AFQMC run on AlP [P42/mnm] finished: cohesive energy = 4.237 eV/atom; vs measured: AlP (zincblende, F-43m): cohesive energy = 198 kcal/mol
AFQMC run on MgSiF6 [Fm-3m] finished: cohesive energy = 5.050 eV/atom
AFQMC run on LiInS2 [P-4m2] finished: cohesive energy = 3.687 eV/atom
AFQMC run on InGaBP3 [Cm] finished: cohesive energy = 3.958 eV/atom
AFQMC run on Li2AlBS4 [I-4] finished: cohesive energy = 4.337 eV/atom
AFQMC run on AgCN [P6mm] finished: cohesive energy = 4.621 eV/atom
AFQMC run on AlSH [P1] finished: cohesive energy = 3.697 eV/atom
AFQMC run on CaAg2S2 [P-3m1] finished: cohesive energy = 3.694 eV/atom